DFT results

With DFT (PBE), we obtain for orthorhombic C3 Ge2 Si5 (Imm2) (+2% uniaxial deformation along [001]) a longest C bond length in the first coordination shell of 1.942 Å and a mean lateral strain ε_lat of -0.495 %.
Calculations on monoclinic C5 Nb2 Ta3 (C2/m) (-1% uniaxial deformation along [010]) with DFT (r2SCAN) yield a longest C bond length in the first coordination shell of 2.267 Å and a mean lateral strain ε_lat of 0.238 %.